Computed values

1. AlAs5B2Ga2 (0 1 0) surface (Cm), 3.7 Å thick layer: PBEsol conduction band minimum below the vacuum level 4.15 eV
2. Co2IrSc4 (R-3m), Zn substitutional on Co (ZnCo), substituted fraction x = 1/8: r2SCAN+rVV10 ΔE_sub -0.72 eV
3. thallium chloride (0 0 1) surface (Fm-3m), 12.7 Å thick layer: r2SCAN conduction band minimum below the vacuum level 2.32 eV
4. Ba2LaO6Ta (R-3), Pd substitutional on Ta (PdTa), substituted fraction x = 1/4: optB86b-vdW net magnetic moment of the simulation cell (spin only) 0.999 μB, largest on-site spin moment 0.295 μB
5. USb (Pm-3m): HSE06 net spin moment 1.49 Bohr magnetons per atom
6. LiRbSe (1 0 0) surface (P4/nmm), 6.8 Å thick layer: PBEsol surface energy 0.39 J/m2
7. Cl4HgK2 (0 0 1) surface (C2/m), 13.8 Å thick layer: LDA theoretical Eg^dir 2.749 eV
8. W2S5O (C2/m): PBEsol (remark: doubtful: the cell and its end members may not have kept one structure) excess enthalpy over a mechanical mixture of P4/nmm WO3 and P4/nmm WS3 17.37 meV/atom